Simulation summary

According to r2SCAN+rVV10//rev-vdW-DF2, CHOH(ads) on Ru(101̄5) at a preadsorbed DMBD coverage of 1.2 nm⁻² (1.69 nm² cell, dmbd: 2,3-dimethylbutadiene) (remark: the same calculation in rev-vdW-DF2 missed its lab check on clean surfaces; the clean surface's cell may differ in width) has an adsorption energy difference from the bare surface (positive if weaker) of -0.11 eV.
At the RPBE//rev-vdW-DF2 level, CH2OH adsorbed on Mo(321) precovered with 3.0 (CH3)3CN per nm² (1.67 nm² cell) (remark: the same calculation in rev-vdW-DF2 missed its lab check on clean surfaces; the layer has a lower arrangement that the search missed; the search may have missed a lower arrangement of the layer; the clean surface's cell may differ in width) shows an adsorption energy difference from the bare surface (positive if weaker) of 0.43 eV.
At the r2SCAN+rVV10//rev-vdW-DF2 level, SiHI₃ adsorbed on Ni-terminated δ-Ni₂Si(100) (axes b < a < c) precovered with 15.3 Si per nm² (1.05 nm² of surface per periodic cell) (remark: the same calculation in rev-vdW-DF2 missed its lab check on clean surfaces; an adsorbed state may be short-lived; it may split as it lands; the clean surface was searched harder than the layer; it binds differently on the clean surface) shows an adsorption energy difference from the bare surface (positive if weaker) of 1.87 eV.
At the rev-vdW-DF2 level, Rh(MeCp)(chd) adsorbed on Rh(111) precovered with 7.6 O per nm² (1.57 nm² cell, chd: 1,3-cyclohexadiene) (remark: this method missed its lab check on clean surfaces; includes a transfer of charge that depends on the cell, and is probably overstated; the layer has a lower arrangement that the search missed; the search may have missed a lower arrangement of the layer; it binds differently on the clean surface) shows an adsorption energy difference from the bare surface (positive if weaker) of 0.19 eV.
At the rev-vdW-DF2 level, PF₃ adsorbed on Si-terminated RhSi(011) (MnP type, axes b < a < c) carrying 15.2 preadsorbed Si per nm² (1.58 nm² of surface per periodic cell) (remark: this method missed its lab check on clean surfaces; it binds differently on the clean surface) shows an adsorption energy difference from the bare surface (positive if weaker) of 0.85 eV.
According to rev-vdW-DF2, N2 adsorbed on Ir(111) precovered with 9.7 O per nm² (1.03 nm² cell) (remark: this method missed its lab check on clean surfaces; the search may have missed a lower arrangement of the layer; it binds differently on the clean surface) has an adsorption energy difference from the bare surface (positive if weaker) of 0.49 eV.
According to rev-vdW-DF2, Mo(N(CH3)2)4 adsorbed on Si-terminated tetragonal MoSi2(112) precovered with 4.8 CH3 per nm² (1.65 nm² of surface per periodic cell) (remark: this method missed its lab check on clean surfaces; an adsorbed state may be short-lived; it binds differently on the clean surface) has an adsorption energy difference from the bare surface (positive if weaker) of 2.36 eV.
At the optB88-vdW//rev-vdW-DF2 level, AlCl3 adsorbed on Al/Sc-terminated Al3Sc(111) precovered with 2.5 (MeCp) per nm² (2.03 nm² of surface per periodic cell) (remark: the same calculation in rev-vdW-DF2 missed its lab check on clean surfaces; the surface itself rearranges; the layer rearranges into a higher form than its reference, and a lower one may exist; an adsorbed state may be short-lived; it may split as it lands; may include a further rebuilding of the surface; the clean surface's cell may differ in width) shows an adsorption energy difference from the bare surface (positive if weaker) of 0.41 eV.
At the r2SCAN+rVV10//rev-vdW-DF2 level, adsorbed Si₂Cl₆ on CoSi(100) (mixed Co/Si termination, PF₃ precoverage 3.4 nm⁻²) (1.17 nm² of surface per periodic cell) (remark: the same calculation in rev-vdW-DF2 missed its lab check on clean surfaces; an adsorbed state may be short-lived; the slab's lower magnetic state isn't used) shows an adsorption energy difference from the bare surface (positive if weaker) of 0.64 eV.
At the rev-vdW-DF2 level, N(CH₃)₂-precovered (3.7 nm⁻²), Si-terminated Mo₃Si(110) with adsorbed SiH₂Cl₂ (1.35 nm² of surface per periodic cell) (remark: this method missed its lab check on clean surfaces; the layer rearranges into a higher form than its reference, and a lower one may exist; an adsorbed state may be short-lived; the search may have missed a lower arrangement of the layer) shows an adsorption energy difference from the bare surface (positive if weaker) of 0.36 eV.